Computed values

(1 0 0) TaNbO5 surface in Pmn21, 5.7-Å-thick slab
functional: PBEsol
E_vac − E_VBM: 5.90 eV

(1 0 0) B27 TiSi surface, 13.1-Å-thick slab
functional: vdW-DF-C09
remark: doubtful: it includes the strain energy of another functional's geometry
surface energy σ: 2.83 J/m^2

Si5C3 in Pm, Bi_Si (site 4 of 5), substituted fraction x = 1/20
functional: WC
DOS near EF (about ±0.4 eV): 0.179 states/eV per atom

Cs2InAlBr4Cl2 in I4/mmm
functional: PBEsol
average volume per atom: 33.0 A^3/atom

nickeline (NiAs) in P63/mmc, (11-20) surface, 9.1 Å film
functional: PBE
DOS near EF (about ±0.4 eV): 0.579 states/eV per atom

ordered CdTe0.125Se0.875 in P3m1
functional: PET-MAD-S 1.6+D3(BJ) (machine-learned potential)
average volume per atom: 29.1 A^3/atom

Cd3SeTe2 in Cm
functional: Stillinger-Weber (force field)
average volume per atom: 31.8 A^3/atom

ReO3-type WO3, V_O⁰, 32 atoms/cell
functional: PBEsol
remark: doubtful: the moment doesn't fit the electron count, so bands are partly filled on this k-mesh
total magnetization of the cell: 0.659 μ_B
largest local magnetic moment (spin contribution): 0.058 μ_B

SrCaTi2O6 in I-42m, (100) surface, 5.4 Å film
functional: PBEsol
E_vac − E_VBM: 5.68 eV

ZnSiCS in R3m, (11-20) surface, 8.2 Å film
functional: PBEsol
surface energy σ: 0.99 J/m^2

(11-20) TiNbAlC surface in P-3m1, 6.1-Å-thick slab
functional: PBEsol
calculated band gap Eg: 0.00 eV

BeZn3S3Se in P3m1, (11-20) surface, 3.7 Å film
functional: PBE+D3(BJ)
E_vac − E_CBM: 2.92 eV

MoSi3C4 in P3m1
functional: PBEsol
remark: without LO-TO splitting
highest Γ-point phonon frequency: 819 1/cm

Fe2GaN in P21, (100) surface, 8.1 Å film
functional: PBEsol
work function Φ: 4.35 eV

Ge2SbBiS5 in P3m1, 2D form, 1 monolayer
functional: LDA
remark: doubtful
E_vac − E_VBM: 5.80 eV

VCrBr3Cl3, 2D form
functional: MACE-MPA-0 (machine-learned potential)
remark: doubtful: the cell and its end members may not have kept one structure
enthalpy of mixing from the two-dimensional end members VCrCl6 and VCrBr6 of the same structure type: 0.714 meV/atom

Co2HfSi2 in I4/mmm
functional: PBEsol
lattice parameter along the a axis: 3.698 Å
cell length c: 9.554 Å
crystal density: 8.959 g cm⁻³
⟨dNN⟩: 2.349 Å
shortest nearest-neighbor distance: 2.222 Å

TiSnS4 in C2/m, 2D form, number of layers: 2
functional: optB88-vdW
cleavage energy: 0.40 J/m^2

Sc3In2N5 in I4/mmm, (110) surface, 9.1 Å film
functional: PBEsol
⟨dNN⟩: 2.206 Å
film thickness measured between the outermost atomic centers: 6.984 Å
shortest nearest-neighbor distance: 2.146 Å

W2CoNi in Pmmm
functional: LDA
lattice parameter along the a axis: 2.628 Å
unit-cell edge length b: 3.654 Å
cell length c: 5.248 Å
crystal density: 15.99 g cm⁻³
⟨dNN⟩: 2.601 Å
W–neighbour distance averaged over the 12 closest atoms: 2.612 Å

A15 Mo3Si in Pm-3n, neutral Si vacancy, 32-atom cell
functional: r²SCAN
DOS near EF (about ±0.4 eV): 0.440 states/eV per atom

ScInGa2Al2N6 in Cm
functional: rSCAN
remark: doubtful: it includes the strain energy of another functional's geometry
ΔHf: -1.01 eV per atom

Hf3ZrTi2N6 in P-1, Ti_Hf⁰ (site 1 of 2), 24 atoms/cell
functional: BLYP
DOS near EF (about ±0.4 eV): 0.398 states/eV per atom

Mo3WS4Se4, 2D form
functional: HSE06@PBE
remark: doubtful
E_vac − E_VBM: 6.07 eV